Simulation summary

formula & system & functional & remark & atoms-in-molecules (AIM) charge on Ir in the ground state [e] & Bader atomic charge q(Ir) in the core-hole final state, hole charge counted [e] \\
\hline
p(2×2)-O/Ir(111) (0.25 ML, fcc hollow) & surface Ir atom (bonded to 9 Ir, and to P of the adsorbate; 1.0 Å below the adsorbate-free surface's top heavy atom) beside intact adsorbed PCl3, coverage 0.98 per nm² & r2SCAN on r2SCAN+rVV10 geometries & at best metastable, as a reacted form is lower & -0.15 & -0.29 \\